Simulation summary

Within MACE-MPA-0 (machine-learned potential), ordered K0.5Na0.5GaTe2 [I422] is found to have a V/N of 32 Å³/atom.
cubic perovskite rubidium trifluoromanganate was studied in DFT (PBEsol), where its V/N equals 15 Å³/atom.